DFT results

crystal, space group, functional, heat of formation [eV/atom]
AlTe2Zr2, I4/mmm, PBE, -0.59